DFT results

Al6Ga3CdHg3Pd3Ir8 (Pmm2)
functional: DFT (r2SCAN)
cell volume per atom: 15.1 Å³ per atom

Al4BeB2O10 (Pc), NSP calculation
functional: DFT (r2SCAN)
calculated density: 3.72 g/cc
cohesive energy (E_coh): 6.50 eV per atom

ZrGa2Se4(10-13) surface (P3m1)
functional: DFT (r2SCAN)
surface energy per unit area: 0.51 J m-2

Mn4NiO5 (I4/m)
functional: r²SCAN+U
shear modulus: 73 GPa
E: 192 GPa

Be2SnGeP4 (I-4)
functional: DFT (r2SCAN)
cell volume per atom: 18.7 Å³ per atom

Al2CuLiS4 (Pc)
functional: an optimally tuned hybrid (PBE-based)
optimally tuned short-range exact-exchange fraction: 26.9 %
position variance ⟨r²⟩ − ⟨r⟩² of the tuning Wannier function: 4.31 Å²

SnNa2O3 (C2/c)
functional: DFT (r2SCAN)
bulk modulus K: 94 GPa

Te24O49 (P1)
functional: r²SCAN+rVV10
cell volume per atom: 14.5 Å³ per atom

WNdN3 (R3c)
functional: MS2
cell volume per atom: 12.4 Å³ per atom

χ-Re24W5
functional: DFT (r2SCAN)
bulk modulus K: 372 GPa

Pd12AuSb3 (P4/mmm)
functional: DFT (r2SCAN)
formation energy: -0.33 eV per atom

Ta35FeN18 (Cm)
functional: DFT (r2SCAN)
highest magnetic moment on any atom: 3.01 μB
saturation magnetic polarisation Js: 0.00 T
unsigned degree of spin polarisation at EF: 0.00 %
energy change from FM to the most stable non-FM ordering: -18 meV per magnetic atom